PBEsol gives ⅔ CN + ⅓ P on the C face of 3C-SiC(111) at −2.3% strain a reaction energy for surface grafting of 0.382 eV per site.

Our DFT code (LDA) predicts that Cl/Si(111) at −2% strain has a reaction energy for surface grafting of -0.675 eV per site and a χ of 5.34 eV.

VASP (PBE) predicts that diamond C(111) (θ_H = ⅔ ML, θ_F = ⅓ ML) under an applied strain of +2% has a reaction energy for surface grafting of 0.272 eV per site and a χ of 1.13 eV.